The reaction GeH3* + H* → GeH2* + H2(g) (elimination from an adsorbed fragment; the group's H leaves with the other site's H) at two bonded surface atoms (Ge-GeH3 and Ge-H) on hydrogen-passivated germanium (110) surface outside the reaction site (1.36 nm² supercell) was studied in transition-state theory on HSE06-D3(BJ)//r2SCAN+rVV10 with a ωB97M-V cluster correction (remark: not checked against measurements), where its log10 of k in 1/s for the activated step at a temperature of 300 °C equals -6.3, its log10 of k in 1/s for the activated step at a temperature of 400 °C equals -3.4 and its log10 of k in 1/s for the activated step at a temperature of 500 °C equals -1.3.
The reaction NH3 → NH2* + H* (dissociative adsorption) on adsorbate-free TiN(100) (1.16 nm² supercell) was studied in transition-state theory on r2SCAN+rVV10 (remark: this method missed its lab check on barriers; its electronic state is in doubt), where its lg(k/s⁻¹), adsorbed state → TS, at 400 °C equals 5.3.
Within transition-state theory on HSE06-D3(BJ)//r2SCAN+rVV10 with a ωB97M-V cluster correction, the etch step (*N)2(*NH)SiBr + HF(g) → (*N)2(*NH)SiF + HBr(g) (HF replacing Br) on β-Si$_{3}$N$_{4}$(0001) surface with 6.0 NH$_{2}$ groups and 6.0 NH groups per nm² (cell area 1.50 nm²) (remark: r2SCAN+rVV10 missed its lab check on barriers) is found to have a log₁₀[k(25 °C)/s⁻¹] for reaction from the adsorbed complex of -15.7, a log₁₀[k(250 °C)/s⁻¹] for reaction from the adsorbed complex of -3.1 and a log₁₀[k(600 °C)/s⁻¹] for reaction from the adsorbed complex of 3.6.
The reaction O-H* + InMe2(dmp) → O-InMe(dmp)* + CH4 (first ligand exchange; dmp = 3-dimethylaminopropyl) on hydroxylated α-Al$_{2}$O$_{3}$(0001) surface bearing 15.3 bridging OH per nm² (cell area 1.37 nm²) was studied in transition-state theory on r2SCAN+rVV10 (remark: this method missed its lab check on barriers), where its log10(k$_{f}$/s⁻¹) at 100 °C starting from the adsorbed pre-reaction complex equals 0.7, its log10(k$_{f}$/s⁻¹) at 200 °C starting from the adsorbed pre-reaction complex equals 3.2, its log10(k$_{f}$/s⁻¹) at 300 °C starting from the adsorbed pre-reaction complex equals 4.8 and its log10(k$_{f}$/s⁻¹) at 400 °C starting from the adsorbed pre-reaction complex equals 5.9.
Within transition-state theory on r2SCAN+rVV10, the reaction O-InMe2* + O3 → O-InMe(OOOMe)* (oxidant's insertion; following O-H* + InMe3 → O-InMe2* + CH4; the grafted In is bonded to one O and one OH of the surface) on hydroxylated bixbyite In2O3(111), with 3.4 bridging OH per nm² (1.78 nm² cell) (remark: not checked against measurements; a barrierless path may exist; one determinant describes ozone poorly; the saddle may be that of another motion; the surface has already gained unpaired spins) is found to have a lg(k/s⁻¹), adsorbed state → TS, at 100 °C of 10.3, a lg(k/s⁻¹), adsorbed state → TS, at 200 °C of 10.8, a lg(k/s⁻¹), adsorbed state → TS, at 300 °C of 11.1 and a lg(k/s⁻¹), adsorbed state → TS, at 400 °C of 11.3.
The reaction CH3* + H* → CH4(g) (recombinative desorption) at two bonded surface atoms (Ga-CH3 and N-H) on otherwise clean (110)-oriented GaAs surface (1.35 nm² supercell) was studied in transition-state theory on HSE06-D3(BJ)//r2SCAN+rVV10 (remark: r2SCAN+rVV10 missed its lab check on barriers), where its log10 of k in 1/s for the activated step at a temperature of 400 °C equals -1.5, its log10 of k in 1/s for the activated step at a temperature of 550 °C equals 1.2 and its log10 of k in 1/s for the activated step at a temperature of 700 °C equals 3.0.
The etch step (*O)3SiF + HF(g) + H2O(g) → (*O)2SiF2 + *OH + H2O(g) (HF breaking the Si-O back bond, with H2O as the proton's relay; biaxially strained by -2%) on single-silanol-terminated (101) surface of α-cristobalite SiO$_{2}$ with a hydroxyl density of 4.9 nm⁻² (cell area 1.57 nm²) was studied in transition-state theory on HSE06-D3(BJ)//r2SCAN+rVV10 (remark: r2SCAN+rVV10 missed its lab check on barriers; the products lie above the transition state), where its log₁₀[k(25 °C)/s⁻¹] for reaction from the adsorbed complex equals -12.5, its log₁₀[k(250 °C)/s⁻¹] for reaction from the adsorbed complex equals -2.3 and its log₁₀[k(600 °C)/s⁻¹] for reaction from the adsorbed complex equals 3.1.
The reaction NH2* → NH* + H* (decomposition of an adsorbed fragment; the group's H moves to a surface C atom that is two bonds from its site) at two neighbouring top atoms (C-NH2 and bare C) on otherwise H-covered diamond(111) surface (cell area 0.88 nm²) was studied in transition-state theory on HSE06-D3(BJ)//r2SCAN+rVV10 (remark: r2SCAN+rVV10 missed its lab check on barriers), where its decimal log of the per-second rate constant for surmounting the reaction barrier at 700 °C equals 6.0, its decimal log of the per-second rate constant for surmounting the reaction barrier at 900 °C equals 7.2 and its decimal log of the per-second rate constant for surmounting the reaction barrier at 1100 °C equals 8.1.
Within transition-state theory on rev-vdW-DF2//r2SCAN+rVV10, the ligand transfer F* + AlCl2(CH3) → Cl* + AlFCl(CH3), which hands Cl to a top Sn atom (originally bonded to 5 O and 1 F) on fluorinated rutile SnO$_{2}$(110) (9.3 F/nm²) (1.29 nm² supercell) (remark: r2SCAN+rVV10 missed its lab check on barriers; a lower path may exist; sensitive to the slab's thickness; the products lie above the transition state) is found to have a log10 of the rate coefficient in s⁻¹ for crossing the activation barrier from the adsorbed state, 150 °C of 10.8, a log10 of the rate coefficient in s⁻¹ for crossing the activation barrier from the adsorbed state, 250 °C of 11.1 and a log10 of the rate coefficient in s⁻¹ for crossing the activation barrier from the adsorbed state, 350 °C of 11.2.
Within transition-state theory on rev-vdW-DF2//r2SCAN+rVV10, the reaction H2O → OH* + H* (dissociative adsorption) on adsorbate-free GaAs(110) (1.35 nm² supercell) (remark: r2SCAN+rVV10 missed its lab check on barriers) is found to have a lg(k/s⁻¹), adsorbed state → TS, at 300 °C of 1.8 and a lg(k/s⁻¹), adsorbed state → TS, at 400 °C of 3.5.
The reaction Ge2H6(g) → Ge2H5* + H* (dissociative adsorption) at the two atoms of the upper terrace's last dimer (bare Si and bare Si) on clean Si(001)-2×1 with rebonded SB steps (4.73 nm² cell) was studied in transition-state theory on r2SCAN+rVV10 (remark: this method missed its lab check on barriers; the steps were kept buckled, though a level form with spins is lower in some methods), where its lg(k/s⁻¹), adsorbed state → TS, at 800 °C equals 9.9 and its lg(k/s⁻¹), adsorbed state → TS, at 1000 °C equals 10.2.
Within transition-state theory on rev-vdW-DF2//r2SCAN+rVV10, the reaction F* + H* → HF(g) (recombinative desorption) at the two atoms of one dimer (Si-F and Ge-H) on otherwise Cl-terminated Si(001)-(2×1) (cell area 2.36 nm²) (remark: r2SCAN+rVV10 missed its lab check on barriers; the products lie above the transition state) is found to have a decimal log of the per-second rate constant for surmounting the reaction barrier at 400 °C of -3.1, a decimal log of the per-second rate constant for surmounting the reaction barrier at 600 °C of 0.6, a decimal log of the per-second rate constant for surmounting the reaction barrier at 800 °C of 3.0 and a decimal log of the per-second rate constant for surmounting the reaction barrier at 1000 °C of 4.6.
Within transition-state theory on RPBE//r2SCAN+rVV10, the reaction CH3* → CH2* + H* (decomposition of an adsorbed fragment; the group's H moves to a surface As atom that is bonded to its site, and its C atom bonds to a surface In atom that is two bonds from its site) at two bonded surface atoms (In-CH3 and As-H) on otherwise clean (110)-oriented InAs surface (1.57 nm² supercell) (remark: r2SCAN+rVV10 missed its lab check on barriers) is found to have a log10 of k in 1/s for the activated step at a temperature of 400 °C of -10.4, a log10 of k in 1/s for the activated step at a temperature of 550 °C of -6.2 and a log10 of k in 1/s for the activated step at a temperature of 700 °C of -3.2.
Within transition-state theory on RPBE//r2SCAN+rVV10, the reaction CH3* + H* → CH2* + H2(g) (elimination from an adsorbed fragment; the group's H leaves with the other site's H, and its C atom bonds to that site) at two bonded surface atoms (In-CH3 and N-H) on otherwise clean (10$\bar{1}$0)-oriented InN surface (1.61 nm² supercell) (remark: not checked against measurements; other bonds change too) is found to have a log10 of k in 1/s for the activated step at a temperature of 400 °C of -9.9, a log10 of k in 1/s for the activated step at a temperature of 550 °C of -5.6 and a log10 of k in 1/s for the activated step at a temperature of 700 °C of -2.6.
The reaction O-H* + O-GaEt2* → (O)2GaEt* + C2H6 (later ligand exchange; following O-H* + GaEt3 → O-GaEt2* + C2H6; the grafted Ga is bonded to two O of the surface) on amorphous InGaZnO$_{4}$ with an areal OH density of 6.9 groups/nm² (1.16 nm² supercell) was studied in transition-state theory on ωB97M-V//r2SCAN+rVV10 (remark: r2SCAN+rVV10 missed its lab check on barriers; a higher saddle may lie on the way; a lower path may exist; one patch of a glass that a learned potential made), where its log10 of k in 1/s for the activated step at a temperature of 100 °C equals -12.6, its log10 of k in 1/s for the activated step at a temperature of 200 °C equals -7.4, its log10 of k in 1/s for the activated step at a temperature of 300 °C equals -4.0 and its log10 of k in 1/s for the activated step at a temperature of 400 °C equals -1.7.
The reaction O-H* + O-Zr(NEt2)3* → (O)2Zr(NEt2)2* + HNEt2 (later ligand exchange; following O-H* + Zr(NEt2)4 → O-Zr(NEt2)3* + HNEt2; the grafted Zr is bonded to two O of the surface) on ($\bar{1}$11) surface of monoclinic ZrO$_{2}$, hydroxylated with 4.5 bridging OH per nm² (cell area 1.33 nm²) was studied in transition-state theory on rev-vdW-DF2//r2SCAN+rVV10 (remark: r2SCAN+rVV10 missed its lab check on barriers; the products lie above the transition state), where its decimal log of the per-second rate constant for surmounting the reaction barrier at 100 °C equals 1.1, its decimal log of the per-second rate constant for surmounting the reaction barrier at 200 °C equals 3.6, its decimal log of the per-second rate constant for surmounting the reaction barrier at 300 °C equals 5.2 and its decimal log of the per-second rate constant for surmounting the reaction barrier at 400 °C equals 6.3.
The reaction O-H* + FeCp2 → O-Fe(C5H5)* + CpH (first ligand exchange) on hydroxylated m-HfO$_{2}$($\bar{1}$11) (2.3 terminal OH nm⁻², 2.3 bridging OH nm⁻²) (1.31 nm² supercell) was studied in transition-state theory on rev-vdW-DF2//r2SCAN+rVV10 (remark: r2SCAN+rVV10 missed its lab check on barriers; a spin crossing wasn't calculated; its electronic state is in doubt; the path was followed in a higher electronic state), where its lg(k/s⁻¹), adsorbed state → TS, at 100 °C equals -17.3, its lg(k/s⁻¹), adsorbed state → TS, at 200 °C equals -10.8, its lg(k/s⁻¹), adsorbed state → TS, at 300 °C equals -6.5 and its lg(k/s⁻¹), adsorbed state → TS, at 400 °C equals -3.6.
Within transition-state theory on HSE06-D3(BJ)//r2SCAN+rVV10, the reaction GaCl2* → GaCl* + Cl* (decomposition of an adsorbed fragment; the group's Cl moves to a surface Al atom that is three or more bonds from its site, and its Ga atom bonds to a surface N atom that is two bonds from its site) at two bonded surface atoms (Al-H and N-GaCl2) on otherwise pristine AlN(10$\bar{1}$0) surface (cell area 1.23 nm²) (remark: r2SCAN+rVV10 missed its lab check on barriers; the surface rearranged as it relaxed) is found to have a log₁₀ of the barrier-crossing rate constant (s⁻¹) starting from the initial state at 1100 °C of 12.0, a log₁₀ of the barrier-crossing rate constant (s⁻¹) starting from the initial state at 1350 °C of 12.1 and a log₁₀ of the barrier-crossing rate constant (s⁻¹) starting from the initial state at 1600 °C of 12.1.
The etch step *WO + *Cl → WOCl(g) (the W is an adatom, and takes Cl from the terrace) on W(110) with 0.9 Cl per nm² on its terrace (1.13 nm² cell) was studied in transition-state theory on rev-vdW-DF2//r2SCAN+rVV10 (remark: not checked against measurements; a higher saddle may lie on the way; the products lie above the transition state; the saddle may be that of another motion), where its log10 of the rate constant of the barrier-crossing step at 25 °C, with k in s⁻¹ equals 9.5, its log10 of the rate constant of the barrier-crossing step at 250 °C, with k in s⁻¹ equals 10.9 and its log10 of the rate constant of the barrier-crossing step at 600 °C, with k in s⁻¹ equals 11.7.
Within transition-state theory on r2SCAN+rVV10, the reaction SiH3* → SiH2* + H* (decomposition of an adsorbed fragment; the group's H moves to a surface Ge atom that is three or more bonds from its site, and its Si atom bonds to a surface Ge atom that is two bonds from its site) at the two atoms of one dimer (Ge-SiH3 and Sn-H) on otherwise clean Ge(001)-2×1 (2.56 nm² cell) (remark: this method missed its lab check on barriers; a bare dimer is flat rather than buckled in some state; a spin crossing wasn't calculated; a structure isn't fully relaxed) is found to have a log10 of k in 1/s for the activated step at a temperature of 300 °C of 2.9, a log10 of k in 1/s for the activated step at a temperature of 400 °C of 4.3 and a log10 of k in 1/s for the activated step at a temperature of 500 °C of 5.4.
The reaction NMe2* → NMe* + CH3* (ligand's decomposition on a metal; following HNMe2 → NMe2* + H) on bare Cu(111) facet (0.88 nm² supercell) was studied in transition-state theory on RPBE//r2SCAN+rVV10 (remark: not checked against measurements), where its log10 of k in 1/s for the activated step at a temperature of 100 °C equals -10.4, its log10 of k in 1/s for the activated step at a temperature of 200 °C equals -5.4, its log10 of k in 1/s for the activated step at a temperature of 300 °C equals -2.1 and its log10 of k in 1/s for the activated step at a temperature of 400 °C equals 0.2.
The reaction Ga(C2H5)3(g) → Ga(C2H5)2* + C2H5* (dissociative adsorption; Ga(C2H5)2 goes to the Sb atom and C2H5 to the In atom) at two bonded surface atoms (bare In and bare Sb) on InSb(110) surface without adsorbates (1.80 nm² supercell) was studied in transition-state theory on ωB97M-V//r2SCAN+rVV10 (remark: r2SCAN+rVV10 missed its lab check on barriers), where its lg(k/s⁻¹), adsorbed state → TS, at 300 °C equals 9.4, its lg(k/s⁻¹), adsorbed state → TS, at 400 °C equals 9.8 and its lg(k/s⁻¹), adsorbed state → TS, at 500 °C equals 10.1.
Within transition-state theory on HSE06-D3(BJ)//r2SCAN+rVV10, the ligand transfer F* + BCl3 → Cl* + BFCl2, which hands Cl to a top La atom (originally bonded to 9 F; already with 2 Cl in place of as many F) on LaF$_{3}$ (0001) (1.33 nm² supercell) (remark: r2SCAN+rVV10 missed its lab check on barriers; other bonds change too; the products lie above the transition state; the saddle may be that of another motion; this method's largest rise lies between other states) is found to have a log10 of the rate coefficient in s⁻¹ for crossing the activation barrier from the adsorbed state, 150 °C of 10.0, a log10 of the rate coefficient in s⁻¹ for crossing the activation barrier from the adsorbed state, 250 °C of 10.5 and a log10 of the rate coefficient in s⁻¹ for crossing the activation barrier from the adsorbed state, 350 °C of 10.8.
Within transition-state theory on rev-vdW-DF2//r2SCAN+rVV10, the reaction GaCl3(g) → GaCl2* + Cl* (dissociative adsorption; GaCl2 goes to the Sb atom and Cl to the Al atom) at two bonded surface atoms (bare Al and bare Sb) on AlSb(110) surface without adsorbates (1.61 nm² supercell) (remark: r2SCAN+rVV10 missed its lab check on barriers; the saddle may be that of another motion) is found to have a lg(k/s⁻¹), adsorbed state → TS, at 400 °C of 9.5, a lg(k/s⁻¹), adsorbed state → TS, at 550 °C of 10.2 and a lg(k/s⁻¹), adsorbed state → TS, at 700 °C of 10.7.
Within transition-state theory on RPBE//r2SCAN+rVV10, the etch step *NiCl + *Cl → NiCl2(g) (the Ni is an adatom, and takes Cl from the terrace) on Ni(111) with 1.2×10¹⁴ cm⁻² Cl adsorbed on the terrace (0.83 nm² supercell) (remark: not checked against measurements; a higher saddle may lie on the way; the products lie above the transition state) is found to have a log10 of the rate constant of the barrier-crossing step at 25 °C, with k in s⁻¹ of 10.3, a log10 of the rate constant of the barrier-crossing step at 250 °C, with k in s⁻¹ of 11.4 and a log10 of the rate constant of the barrier-crossing step at 600 °C, with k in s⁻¹ of 12.0.
Within transition-state theory on HSE06-D3(BJ)//r2SCAN+rVV10, the reaction 2 N (adatoms) → N2(g) (desorption of a group V dimer) at two adatoms in neighbouring hollows (bare N and bare N) on clean GaN(0001) with N adatoms, strained by −1.5% in its plane (not counting the cost of moving one adatom there from the 2×2 pattern, 1.02 nm² cell) (remark: not checked against measurements; a spin crossing wasn't calculated; a structure isn't fully relaxed; its electronic state is in doubt; the forward barrier counts from a state in which a bond has already changed; the path was followed in a higher electronic state) is found to have a log k (base 10, s⁻¹) relative to an intermediate as the starting state, T = 700 °C of -2.1, a log k (base 10, s⁻¹) relative to an intermediate as the starting state, T = 900 °C of 0.7 and a log k (base 10, s⁻¹) relative to an intermediate as the starting state, T = 1100 °C of 2.6.
Within transition-state theory on rev-vdW-DF2//r2SCAN+rVV10, the reaction CH3* + H* → CH2* + H2(g) (elimination from an adsorbed fragment; the group's H leaves with the other site's H) at two neighbouring atoms of a step's edge (C-CH3 and C-H) on otherwise H-covered 4H-SiC(0001) with bilayer steps (2.62 nm² cell) (remark: not checked against measurements; a lower path may exist; the saddle may be that of another motion) is found to have a log10 of k in 1/s for the activated step at a temperature of 1100 °C of 2.2, a log10 of k in 1/s for the activated step at a temperature of 1350 °C of 4.3 and a log10 of k in 1/s for the activated step at a temperature of 1600 °C of 5.9.
Within transition-state theory on rev-vdW-DF2//r2SCAN+rVV10, the reaction SH* → S* + H* (decomposition of an adsorbed fragment; the group's H moves to a surface Sb atom that is three or more bonds from its site, and its S atom bonds to a surface Sb atom that is bonded to its site) at two bonded surface atoms (Ga-SH and Sb-H) on otherwise clean (110)-oriented GaSb surface (1.58 nm² supercell) (remark: r2SCAN+rVV10 missed its lab check on barriers) is found to have a log10 of k in 1/s for the activated step at a temperature of 400 °C of 0.5, a log10 of k in 1/s for the activated step at a temperature of 550 °C of 2.7 and a log10 of k in 1/s for the activated step at a temperature of 700 °C of 4.2.
The reaction NH3 → NH2* + H* (dissociative adsorption) on bare Au(111) facet (1.16 nm² supercell) was studied in transition-state theory on rev-vdW-DF2//r2SCAN+rVV10 (remark: r2SCAN+rVV10 missed its lab check on barriers), where its lg(k/s⁻¹), adsorbed state → TS, at 300 °C equals -4.7 and its lg(k/s⁻¹), adsorbed state → TS, at 400 °C equals -2.2.